Simulation summary

formula	space group	functional	result
BaAg<sub>2</sub>Nb<sub>2</sub>O<sub>7</sub>	Imm2	r²SCAN	electron mass (along b) 0.50 m_e; electron mass (along a) 0.86 m_e; electron mass (along c) 1.4 m_e
K<sub>3</sub>AgMg<sub>2</sub>Cl<sub>9</sub>	C2/m	r²SCAN+rVV10	electron mass (along b) 1.0 m_e; electron mass (at 5° from the normal to the ab plane) 1.7 m_e; electron mass (at 5° from a) 7.4 m_e
LaGdZn<sub>2</sub>As<sub>2</sub>O<sub>2</sub>	P4mm	r²SCAN	electron mass (in the ab plane) 0.20 m_e; electron mass (along c) 1.3 m_e
Cs<sub>2</sub>SrCl<sub>4</sub>	Pbam	r²SCAN+rVV10	electron mass (along c) 0.45 m_e; electron mass (along b) 0.58 m_e; electron mass (along a) 0.60 m_e
Y<sub>6</sub>Ge<sub>3</sub>S<sub>14</sub>	P3	r²SCAN	electron mass (in the ab plane) 2.5 m_e; electron mass (along c) 0.43 m_e
Rb₂NaAsO₄	P2₁/m	r²SCAN	electron mass (at 23° from a) 0.43 m_e; electron mass (across that direction) 0.45 m_e
MgReF<sub>6</sub>	R-3	r²SCAN	electron mass (in the ab plane) 34 m_e
Na<sub>2</sub>Ag<sub>2</sub>CdBr<sub>6</sub>	C2/m	r²SCAN+rVV10	electron mass (at 4° from [101]) 0.31 m_e; electron mass (along b) 0.33 m_e; electron mass (at 6° from [10−1]) 0.35 m_e
Sr2Pb7O16	R-3	r²SCAN	electron mass (in the ab plane) 0.16 m_e; electron mass (along c) 0.17 m_e
RbNaTcCl<sub>6</sub>	P-31c	r²SCAN+rVV10	electron mass (in the ab plane) 15 m_e; electron mass (along c) 37 m_e
Cs<sub>2</sub>Li<sub>3</sub>I<sub>5</sub>	C2/m	r²SCAN+rVV10	electron mass (along b) 0.35 m_e; electron mass (at 2° from a) 0.44 m_e; electron mass (at 2° from the normal to the ab plane) 0.62 m_e
CuMoF<sub>6</sub>	P-1	r²SCAN+U	electron mass (at 2° from [101]) 6.3 m_e; electron mass (at 9° from the normal to the ac plane) 11 m_e; electron mass (at 10° from [10−1]) 47 m_e
CaAg<sub>2</sub>O<sub>4</sub>	I4<sub>1</sub>/a	r²SCAN	electron mass (in the ab plane) 1.4 m_e; electron mass (along c) 4.9 m_e
RaZn<sub>2</sub>Si<sub>2</sub>O<sub>7</sub>	Cmcm	r²SCAN	electron mass (along c) 0.39 m_e; electron mass (along b) 0.39 m_e; electron mass (along a) 0.42 m_e
Y<sub>2</sub>I<sub>2</sub>Cl	C2/m	r²SCAN+rVV10	electron mass (along b) 0.94 m_e; electron mass (along c) 0.99 m_e
C<sub>10</sub>H<sub>15</sub>N<sub>3</sub>O<sub>8</sub>	P1	r²SCAN+rVV10	electron mass (at 12° from [111]) 7.4 m_e; electron mass (at 24° from [1−11]) 13 m_e; electron mass (at 28° from [11−1]) 20 m_e
C<sub>17</sub>H<sub>12</sub>ClNO	P-1	r²SCAN+rVV10	electron mass (at 14° from b) 6.1 m_e; electron mass (at 17° from the normal to the bc plane) 12 m_e; electron mass (at 11° from c) 28 m_e
Ba<sub>2</sub>TiS<sub>4</sub>	I4/mmm	r²SCAN+rVV10	electron mass (in the ab plane) 0.16 m_e
Co2PaReO8	Cmmm	r²SCAN+U	electron mass (along c) 0.93 m_e; electron mass (along b) 3.1 m_e; electron mass (along a) 31 m_e
C<sub>40</sub>H<sub>24</sub>CuN<sub>6</sub>O<sub>6</sub>	P-1	r²SCAN+rVV10	electron mass (at 23° from the normal to the bc plane) 26 m_e
Pb3(SeO3)2Cl2	C2/c	r²SCAN	electron mass (at 21° from [10−1]) 0.60 m_e; electron mass (across that direction) 0.43 m_e
TlZnAsO<sub>4</sub>	P2<sub>1</sub>	r²SCAN	electron mass (at 7° from the normal to the ab plane) 2.0 m_e; electron mass (across that direction) 0.67 m_e
Cs<sub>2</sub>MgTiS<sub>4</sub>	Fddd	r²SCAN+rVV10	electron mass (along a) 1.1 m_e; electron mass (along b) 3.6 m_e; electron mass (along c) 12 m_e
Fr<sub>4</sub>PdSi<sub>2</sub>O<sub>7</sub>	P-1	r²SCAN	electron mass (at 20° from [011]) 1.9 m_e; electron mass (at 9° from a) 5.1 m_e
Al16Si2B6O37	C2/m	r²SCAN	electron mass (at 2° from a) 0.52 m_e; electron mass (along b) 0.53 m_e; electron mass (at 2° from the normal to the ab plane) 0.70 m_e
K<sub>2</sub>TcI<sub>2</sub>Br<sub>4</sub>	C2/m	r²SCAN+rVV10	electron mass (along b) 2.5 m_e; electron mass (at 6° from c) 2.9 m_e; electron mass (at 6° from the normal to the bc plane) 10 m_e
LiBi<sub>3</sub>O<sub>4</sub>At<sub>2</sub>	Amm2	r²SCAN	electron mass (along b) 0.26 m_e; electron mass (along a) 0.32 m_e; electron mass (along c) 1.3 m_e
C16H19BrO3S	P-1	r²SCAN+rVV10	electron mass (at 26° from [110]) 1.5 m_e; electron mass (at 12° from [1−10]) 3.9 m_e
MnZr(BO<sub>3</sub>)<sub>2</sub>	R-3	r²SCAN+U	electron mass (in the ab plane) 2.9 m_e; electron mass (along c) 16 m_e
K<sub>2</sub>PtO<sub>2</sub>	Cmc2<sub>1</sub>	r²SCAN	electron mass (along a) 1.4 m_e; electron mass (along c) 6.5 m_e; electron mass (along b) 20 m_e
Zn<sub>2</sub>NI	Pnma	r²SCAN	electron mass (along c) 0.20 m_e; electron mass (along b) 0.20 m_e; electron mass (along a) 0.22 m_e
tetragonal nickel chromite	-	r²SCAN+U	electron mass (in the ab plane) 2.3 m_e; electron mass (along c) 7.2 m_e